Simulation summary

In2GaPAs2 in #156 by PET-OMAD-S (machine-learned potential) → K0 59 GPa